We ran PBEsol on ScInAl2O6 in R3, No. 146 (remark: doubtful: it includes the strain energy of another functional's geometry) and found that its alloy formation enthalpy from the R3c parent compounds InAlO3 and ScAlO3 is 4.906 meV atom⁻¹.